First-principles data

When the reaction As-Se + HF → As-F + H-Se of one molecule with one As-Se bond in As2Se3 glass (at the top of the barrier, for one 2.41 Å bond picked for a low TS, first shell of attacked As: 3 Se, of leaving Se: 2 As, angle at that Se: 89°) is calculated with r²SCAN+rVV10 (remark: a learned potential made the glass), the Bader charge of the attacked As is 0.78 e, the Bader charge of the leaving Se is -0.45 e, the Bader charge of the molecule's F is -0.71 e and the Bader charge of the transferred H is 0.42 e.